Computed values

Cr in Im-3m, (111) surface, 4.1 Å film
functional: PET-MAD-S 1.6 (machine-learned potential)
specific surface energy: 3.8 J m⁻²
experiment: Cr (bcc, Im-3m): mean surface energy 2.2 J/m²

HfNbO4 (hafnium niobium oxide) in P2_1/c, (001) surface, 5.3 Å thin film
functional: MACE-MPA-0 (machine-learned potential)
specific surface energy: 0.9 J m⁻²

hexagonal hafnium nickel antimonide HfNi$_2$Sb in P6$_3$/mmc, (10$\bar{1}$0) surface plane, 3.7 Å film
functional: GGA-PBE
specific surface energy: 2.1 J m⁻²

rhombohedral YCoO$_3$ (yttrium cobaltite) in R$\bar{3}$c, (11$\bar{2}$0) surface plane, 5.3 Å film
functional: GGA-PBE
remark: doubtful: it includes the strain energy of another functional's geometry
specific surface energy: 1.1 J m⁻²

tetragonal Ru-Pt-Ni-Al compound Ru$_2$PtNi$_2$Al$_5$ in P4/mmm, (110) surface plane, 6.4 Å film
functional: GGA-PBEsol
specific surface energy: 1.9 J m⁻²

hexagonal zirconium titanium nitride ZrTiN$_2$ in P$\bar{6}$m2, (11$\bar{2}$0) surface plane, 4.6 Å film
functional: PET-MAD-S 1.6 (machine-learned potential)
specific surface energy: 2.7 J m⁻²

wurtzite indium(III) phosphide in P6$_3$mc, (10$\bar{1}$0) surface plane, 14.3 Å film
functional: GGA-PBE
remark: doubtful: it includes the strain energy of another functional's geometry
specific surface energy: 0.5 J m⁻²
experiment: InP (F-43m): surface energy 0.86 J/m² (single crystal, (110) face, indentation bend fracture)

rhombohedral Pt-Cu-Al compound PtCuAl$_4$ in R$\bar{3}$m, (11$\bar{2}$0) surface plane, 6.2 Å film
functional: PET-MAD-S 1.6 (machine-learned potential)
specific surface energy: 1.5 J m⁻²

rhombohedral Si$_2$CGe in R3m, (11$\bar{2}$0) surface plane, 7.0 Å film
functional: revPBE
remark: doubtful: it includes the strain energy of another functional's geometry
specific surface energy: 1.0 J m⁻²

orthorhombic scandium aluminum nitride Sc$_2$AlN$_3$ in Immm, (001) surface plane, 4.6 Å film
functional: GGA-PBE
specific surface energy: 2.9 J m⁻²

hexagonal WO3 in P6/mmm, (11-20) surface, 8.6 Å film
functional: GGA-PBEsol
specific surface energy: 1.3 J m⁻²

SOD-magnesia, (001) surface plane, 9.4 Å film
functional: revTPSS
remark: doubtful: it includes the strain energy of another functional's geometry
specific surface energy: 2.2 J m⁻²
experiment: MgO (Fm-3m): surface energy 1.2 J/m² ((001) face, extrapolated to 0 K)

RhNiAs in P4/nmm, (100) surface, 5.3 Å film
functional: GGA-PBEsol
specific surface energy: 1.8 J m⁻²

tetragonal Fe-Ni-Zn-Al compound FeNi$_3$ZnAl$_3$ in P4mm, (110) surface plane, 8.3 Å film
functional: GGA-PBE
specific surface energy: 1.7 J m⁻²

monoclinic indium gallium nitride InGaN$_2$ in Cm, (010) surface plane, 8.4 Å film
functional: PET-OMAD-S (machine-learned potential)
specific surface energy: 1.5 J m⁻²

wurtzite AlN in P63mc, (10-10) surface, 10.8 Å film
functional: GGA-PBE
remark: doubtful: it includes the strain energy of another functional's geometry
specific surface energy: 2.3 J m⁻²